Q: What does hybrid DFT (HSE06) give for Cu₅Ni₄ (space group I4/mmm, No. 139) (remark: doubtful: the cells may be in different spin or electronic states, so their differences needn't come from the stated change)?
A: The D(E) averaged from about 0.2 eV below to about 0.2 eV above EF is 0.295 states/eV per atom, the spin polarization near EF is -27.87 % and the largest single-site spin moment (m_max) is 0.755 μB.

Task: estimate the PBEsol+DMFT result for a (001) film of Y2CoAl4Ge2 (about 10 Å thick (on the ordered crystal's own axes), with Sc for the outermost Y).
Answer: largest screened d-shell local moment in the paramagnetic phase 0.060 μB, highest instantaneous on-site magnetic moment of the d electrons 1.305 μB and QP mass enhancement 1.035

Q: What does SOGGA give for Al₂Cu₄Zn₃ (space group P-3m1, No. 164)?
A: The D(E) averaged from about 0.2 eV below to about 0.2 eV above EF is 0.171 states/eV per atom.

Task: estimate the DFT (r2SCAN) result for neutral interstitial B in Cu₄Pt₃ (space group R3, No. 146) (supercell of 28 atoms).
Answer: D(E) averaged from about 0.4 eV below to about 0.4 eV above EF 0.488 states/eV per atom

Task: estimate the MACE-MPA-0 (machine-learned potential) result for Al₆Co₂Ni₃Ru (space group Pmm2, No. 25).
Answer: shear modulus (VRH average) 91.45 GPa, Young's modulus E in the Hill approximation 234.3 GPa, Hill-averaged Poisson ratio 0.281, isotropic aggregate VP 6.893 km s⁻¹, shear sound speed (polycrystalline) 3.803 km s⁻¹ and θD from elastic constants 548.2 K

Task: estimate the DFT (PBEsol) result for AsCsNa₄PRb (space group C2, No. 5) (remark: doubtful: the gap is so narrow that the bands may be crossed or inverted).
Answer: computed VBM–CBM gap 0.14 eV

Q: What does optB86b-vdW give for P substituting for Te (site 2 of 2) in Ag2Ga2SeTe3 (space group C2) (1 in 12) (remark: doubtful: it includes the strain energy of another functional's geometry)?
A: The substitution energy E_sub is 0.74 eV.

Task: estimate the DFT (PBEsol) result for neutral interstitial H in KO₃Ta (space group Pm-3m, No. 221) (supercell of 40 atoms).
Answer: largest displacement of a host atom 0.152 Å

Task: estimate the DFT (PBEsol) result for a Ga dopant on a Si site in SbSi₂Te₃Y₆ (space group P-1, No. 2) (1-in-6 replacement).
Answer: substitution energy E_sub 0.79 eV

Task: estimate the DFT (r2SCAN) result for B₂CY (1 0 0) (space group Pbam, No. 55) (10.0-Å-thick slab).
Answer: D(E) averaged from about 0.2 eV below to about 0.2 eV above EF 0.193 states/eV per atom

Q: What does r2SCAN+D3(BJ) give for a sheet of gamma-BrH₄N (space group P4/nmm, No. 129) (1 layer thick)?
A: The hole effective mass (harmonic mean over directions) is 6.274 m0.

Task: estimate the N12 result for Bi substituting for Sn in stannite Cu2HgSnSe4 (space group I-42m) (1 in 5).
Answer: computed largest gap near EF 0.219 eV and computed HOMO-LUMO gap 0.000 eV
In experiments on undoped Cu2HgSnSe4 (tetragonal, I-42m), the band gap is 0.17 eV.

Q: What does DFT (r2SCAN) give for a Sb dopant on a Te site in AgAlMg₂Te₄ (space group I-42m, No. 121) (1-in-20 replacement)?
A: The lattice parameter a is 6.439 Å, the cell parameter along the c axis is 12.47 Å, the average distance from the dopant site to its 4 nearest neighbors is 2.763 Å and the relative change in mean atomic volume is 0.123 %.

Task: estimate the DFT-LDA result for Sn substituting for In (next to 2 In and 10 Sr) in Sr7In3O2 (space group P2/m) (1 in 6) (remark: doubtful: it includes the strain energy of another functional's geometry).
Answer: substitution energy E_sub -0.66 eV

Task: estimate the hybrid DFT (HSE06) result for a Mn dopant on a Mo site in Al₄MoTi (space group I-4m2, No. 119) (1-in-4 replacement).
Answer: substitution energy E_sub 0.07 eV

Task: estimate the hybrid DFT (HSE06) result for the (100) surface of Bi2CuO4 (space group I4/mmm) (7.8 Å film).
Answer: computed VBM–CBM gap 0.00 eV
In experiments on bulk Bi2CuO4 (P4/ncc), the band gap is 1.7 eV.